Calculated properties

transition-state theory on PBE0-D3(BJ) with Lindemann falloff gives the gas-phase reaction SiF2(CH3)2 → SiF2CH2 + CH4 (remark: the same calculation in ωB97M-V missed its lab check on main-group rates) a lg(k/s⁻¹) at 300 °C in 100 Pa of N₂ of -20.6. ωB97M-V/SMD//B3LYP-D4 with 12 explicit outer waters gives the aqueous half-reaction [Ru(C4H4O6)(H2O)4]⁺ + e⁻ ⇌ [Ru(C4H4O6)(H2O)3] + H2O (ligand, in any protonation state: L-tartrate) (remark: the method's mean absolute error on like measurements is 0.19 V; a structure keeps a stray imaginary mode) an E⁰ vs. standard hydrogen electrode of -0.01 V. HSE06 gives a Si dangling bond (backed by one Ge, one O and one Si) near the interface of HfO2/SiO2 on Si0.5Ge0.5(001) strained to Si (0.6 Å into the Si0.5Ge0.5 from interface 1, the upper (001) face of Si0.5Ge0.5 against SiO2) (remark: one site in one model; one charge is only metastable; this method failed its lab check on Si and SiC) a defect transition level above the valence band of Si₀.₅Ge₀.₅ for charge +1 → 0, without lattice relaxation after the transition of 0.45 eV, a lattice relaxation energy following the vertical +1 → 0 transition of 0.46 eV and a mass-weighted atomic displacement on charge capture or emission, ΔQ (+1/0) of 3.1 amu^½ Å. rev-vdW-DF2 on r2SCAN+rVV10 geometries predicts that the reaction Si-N + NH3 → Si-NH2 + H-N of one molecule with one Si-N bond in Si₂N₂O in the amorphous state (at one 1.79 Å bond picked for a low transition state, with the attacked Si bonded to 4 N, and the leaving N to 3 Si at angles of 93° and 156° to the bond) (remark: not checked against measurements; a learned potential made the glass) has a pre-reaction complex (PRC) formation energy from the free gas molecule and the empty glass host of -0.26 eV. optB88-vdW//r2SCAN+rVV10 predicts that HfCl4 adsorbed on a full inhibitor layer of 1,2,4-triazole (bound by triazole → C2H3N3*; 3.8 per nm²) on clean Ru(0001) (1.57 nm² cell) (remark: not checked against measurements) has an adsorption energy of the intact molecule, negative when bound of -2.34 eV. ωB97M-V/SMD//B3LYP-D4 predicts that H₂PO₄⁻-assisted hydrolysis of the Si–O bond in Si(OH)₂F-OSiH₃ (SiO₂ cluster model) in aqueous solution (3 further explicit waters, etchant at 1 mol/L, associative path) (remark: this method missed its lab check) has a ΔG of the reactant complex vs. separated reactants (25 °C) of -2.1 kJ mol⁻¹, a G(TS1) − G(separated reactants) for Si–O formation at 25 °C of 38.5 kJ mol⁻¹, a G(first intermediate, adduct) − G(separated reactants) at 25 °C of 25.0 kJ mol⁻¹, a ΔG of the second intermediate vs. separated reactants (adduct, 25 °C) of 31.7 kJ mol⁻¹, a free energy of the third transition state (Si-O bond breaking with hydrogen transfer) with respect to the isolated reactants at 25 °C of 47.0 kJ mol⁻¹ and a ΔG of the product complex vs. separated reactants (25 °C) of 14.2 kJ mol⁻¹. B2GP-PLYP-D3(BJ)//ωB97X-D3(BJ) gives the gas-phase dissociative ionization e⁻ + MoCl3(OEt) → MoCl3 + OEt⁺ (rearranged) + 2 e⁻ (remark: not checked against measurements) a thermodynamic threshold energy at 0 K of 9.77 eV. optB88-vdW//r2SCAN+rVV10 predicts that the reaction O-H* + Hf(NMe2)4 → O-Hf(NMe2)3* + HNMe2 (Hf(NMe2)4 = tetrakis(dimethylamido)hafnium) at a full inhibitor layer of acetic acid (bound by AcOH + OH* → C2H3O2* + H2O; 3.4 per nm²) on amorphous SiO2 with 4.1 OH per nm² (1.45 nm² cell) (remark: not checked against measurements; one patch of a glass that a learned potential made; the slab has a lower form) has a reaction energy from the separated reactants to the adsorbed products of -1.48 eV and a reaction energy from the separated reactants to the separated products of -1.17 eV. scalar-relativistic r2SCAN gives the magnesium–krypton neutral-atom pair in isolation (lowest electronic state found, spin-unrestricted) a difference between the numbers of majority- and minority-spin electrons at 1.8 Å of 0.00, a difference between the numbers of majority- and minority-spin electrons at 2 Å of 0.00, a difference between the numbers of majority- and minority-spin electrons at 2.2 Å of 0.00, a difference between the numbers of majority- and minority-spin electrons at 2.4 Å of 0.00, a difference between the numbers of majority- and minority-spin electrons at 2.6 Å of 0.00 and a difference between the numbers of majority- and minority-spin electrons at 2.8 Å of 0.00. r2SCAN-D4//ωB97X-D3(BJ) predicts that the gas-phase association complex of MoOF₄ and cyclo-(OSiH₂OSiH₂OSiH₂OSiH₂) preceding formation of MoO(OSiH₂OSiH₂OSiH₂OSiH₂F)F₃ (singlet; second reactant: a molecular model of a siloxane ring of four Si; surface modeled: silica) (remark: not checked against measurements) has an enthalpy change from the free reactants at 298 K of -51.2 kJ mol⁻¹. B3LYP-D4/C-PCM gives the wet-etch step in which aqueous F⁻ breaks the Si-Ge bond of the SiGe cluster model SiH(GeH₃)(SiH₃)-GeH₃ (3 further explicit waters, etchant at 1 mol/L, associative path) (remark: this method missed its lab check; ωB97M-V's barriers for Ge and SiGe are far above those from measured etch rates) a free-energy increase ΔG at 25 °C between the two states identified by ωB97M-V as setting the barrier of 115.0 kJ mol⁻¹. PBEsol predicts that pseudomorphic Ir on Ta(100) (remark: the same calculation in r2SCAN+rVV10 missed its lab check on wetting) has a differential formation energy per atom of monolayer 1, unstrained bulk metal reference (wetting if negative) of -1.19 eV, a differential formation energy per atom of monolayer 2 (reference: unstrained bulk metal) of 1.01 eV, a differential formation energy per atom of monolayer 3 (reference: unstrained bulk metal) of 0.43 eV, a change in surface energy on adding the first monolayer, relative to the bulk metal of -1.77 J/m2, an energy released per atom on forming the first monolayer from free gas-phase atoms (positive if exothermic) of 9.57 eV and a ΔE_bury per atom (first ML beneath one substrate layer) of 0.47 eV.